DFT results

GGA-PBEsol predicts that Rb2Cu2SSe in Amm2, No. 38 has a shear modulus (Hill average) of 8.13 GPa, a Young's modulus (Hill average) of 21.22 GPa, a Poisson's ratio (Hill average) of 0.304, a longitudinal speed of sound in a polycrystal of 2.800 km/s and a transverse speed of sound in a polycrystal of 1.485 km/s.
PET-OMat-S (machine-learned potential) predicts that Pb5C2Ge3 in Cm, No. 8 has a shear modulus (Hill average) of 19.14 GPa, a Young's modulus (Hill average) of 50.58 GPa, a Poisson's ratio (Hill average) of 0.322, a longitudinal speed of sound in a polycrystal of 3.051 km/s, a transverse speed of sound in a polycrystal of 1.565 km/s and an elastic Debye temperature of 173.6 K.
MACE-MPA-0 (machine-learned potential) gives Sc6Ga2O in Fm-3m a shear modulus (Hill average) of 47.34 GPa, a Young's modulus (Hill average) of 118.0 GPa, an elastic constant C11 of 123.8 GPa, an elastic constant C12 of 54.65 GPa, an elastic constant C44 of 58.45 GPa and a Poisson's ratio (Hill average) of 0.247.
MACE-MPA-0 (machine-learned potential) predicts that Cr3Mo2WB6 in C2 has a shear modulus (Hill average) of 209.0 GPa, a Young's modulus (Hill average) of 511.8 GPa, a Poisson's ratio (Hill average) of 0.224, a longitudinal speed of sound in a polycrystal of 8.157 km/s, a transverse speed of sound in a polycrystal of 4.863 km/s and an elastic Debye temperature of 761.0 K.
PET-MAD-S 1.6+D3(BJ) (machine-learned potential) predicts that In3P2As in Cm has a shear modulus (Hill average) of 27.39 GPa, a Young's modulus (Hill average) of 71.86 GPa, a Poisson's ratio (Hill average) of 0.312, a Vickers hardness (empirical estimate) of 4.135 GPa, a longitudinal speed of sound in a polycrystal of 4.442 km/s and a transverse speed of sound in a polycrystal of 2.322 km/s.
PET-MAD-S 1.6 (machine-learned potential) predicts that Mg4GaNbO8 in F-43m, No. 216 has a shear modulus (Hill average) of 78.80 GPa, a Young's modulus (Hill average) of 201.6 GPa, an elastic constant C11 of 230.5 GPa, an elastic constant C12 of 112.9 GPa, an elastic constant C44 of 95.90 GPa and a Poisson's ratio (Hill average) of 0.279.
GGA-PBEsol predicts that AlB4N5 in Imm2, No. 44 has a shear modulus (Hill average) of 266.9 GPa, a Young's modulus (Hill average) of 630.7 GPa, a Poisson's ratio (Hill average) of 0.182, a Vickers hardness (empirical estimate) of 40.30 GPa and a longitudinal speed of sound in a polycrystal of 14.04 km/s.
PET-OMAD-S (machine-learned potential) gives CuHgTlTe3 in Cm, No. 8 a shear modulus (Hill average) of 14.08 GPa, a Young's modulus (Hill average) of 38.11 GPa, a Poisson's ratio (Hill average) of 0.354, a longitudinal speed of sound in a polycrystal of 2.905 km/s, a transverse speed of sound in a polycrystal of 1.382 km/s and an elastic Debye temperature of 145.8 K.
PET-MAD-S 1.6 (machine-learned potential) predicts that CaLuSeS in R3m has a shear modulus (Hill average) of 43.29 GPa, a Young's modulus (Hill average) of 108.8 GPa, an elastic constant C11 of 124.1 GPa, an elastic constant C12 of 38.20 GPa, an elastic constant C13 of 56.34 GPa and an elastic constant C33 of 122.9 GPa.
PET-OMat-S (machine-learned potential) predicts that Nb4AsP3 in Cm has a shear modulus (Hill average) of 99.92 GPa, a Young's modulus (Hill average) of 252.4 GPa, a Poisson's ratio (Hill average) of 0.263, a longitudinal speed of sound in a polycrystal of 6.788 km/s, a transverse speed of sound in a polycrystal of 3.848 km/s and an elastic Debye temperature of 499.4 K.
PET-OMat-S (machine-learned potential) gives TaPtAl in I4mm, No. 107 a shear modulus (Hill average) of 80.16 GPa, a Young's modulus (Hill average) of 211.0 GPa, an elastic constant C11 of 289.8 GPa, an elastic constant C12 of 119.0 GPa, an elastic constant C13 of 162.3 GPa and an elastic constant C33 of 256.4 GPa.
GGA-PBEsol predicts that LiClF6 in R-3, No. 148 (remark: doubtful: it relaxed to a cell whose proportions differ from the given one's by over 8%) has a shear modulus (Hill average) of 4.72 GPa, a Young's modulus (Hill average) of 11.83 GPa, an elastic constant C11 of 7.45 GPa, an elastic constant C12 of 2.90 GPa, an elastic constant C13 of 4.35 GPa and an elastic constant C33 of 58.90 GPa.
PET-MAD-S 1.6 (machine-learned potential) gives InGa3PBi3 in Amm2 a shear modulus (Hill average) of 19.20 GPa, a Young's modulus (Hill average) of 50.12 GPa, a Poisson's ratio (Hill average) of 0.305, a longitudinal speed of sound in a polycrystal of 3.205 km/s, a transverse speed of sound in a polycrystal of 1.697 km/s and an elastic Debye temperature of 180.6 K.
GGA-PBEsol predicts that BaCaSb in P4/nmm, No. 129 has a shear modulus (Hill average) of 7.35 GPa, a Young's modulus (Hill average) of 20.39 GPa, an elastic constant C11 of 46.25 GPa, an elastic constant C12 of 20.65 GPa, an elastic constant C13 of 21.03 GPa and an elastic constant C33 of 55.45 GPa.
MACE-MPA-0 (machine-learned potential) predicts that HfRhPtZn in I-4m2, No. 119 has a shear modulus (Hill average) of 71.79 GPa, a Young's modulus (Hill average) of 192.0 GPa, an elastic constant C11 of 261.5 GPa, an elastic constant C12 of 167.2 GPa, an elastic constant C13 of 165.2 GPa and an elastic constant C33 of 249.7 GPa.
MACE-MPA-0 (machine-learned potential) gives NbCuB in P-62m, No. 189 a shear modulus (Hill average) of 91.03 GPa, a Young's modulus (Hill average) of 239.2 GPa, an elastic constant C11 of 294.8 GPa, an elastic constant C12 of 146.6 GPa, an elastic constant C13 of 185.9 GPa and an elastic constant C33 of 310.7 GPa.